Q: What does DD-PBE0 on HSE06 geometries give for C on the Al site (C_Al) in corundum (Al₂O₃) (charge +3, spin 1, about C1 symmetry, nucleus: Al with 6 O at 1.83 to 1.99 Å, 1.88 Å from the atom with the most spin)?
A: The quadrupole coupling eQVzz/h of ²⁷Al is -2.40 MHz and the net spin on the atom (in its Voronoi cell) is -0.009 electrons.

Q: What does r2SCAN on HSE06 geometries give for C on N's site next to a vacancy of Al in wurtzite AlN (P63mc) (charge -1, spin 1/2, about Cs symmetry, nucleus: Al with 4 N at 1.80 to 1.91 Å, 3.79 Å from the atom with the most spin, mean of 2 alike) (remark: this charge is never the stable one)?
A: The quadrupole coupling eQVzz/h of ²⁷Al is -7.82 MHz and the net spin on the atom (in its Voronoi cell) is -0.001 electrons.